formula & theory & remark & result \\
\hline
CH2C(C)CCHCHC(C)CCHO adsorbed on Ru(0001) & r2SCAN+rVV10//rev-vdW-DF2 & the same calculation in rev-vdW-DF2 missed its lab check & formation energy (against CH4(g), H2O(g) and H2(g)) 11.82 eV \\
Mo(C$_2$H$_5$)F$_3$/Mo(110) & r2SCAN+rVV10//rev-vdW-DF2 & the same calculation in rev-vdW-DF2 missed its lab check & formation energy (against Mo(s), CH4(g), HF(g) and H2(g)) -2.45 eV \\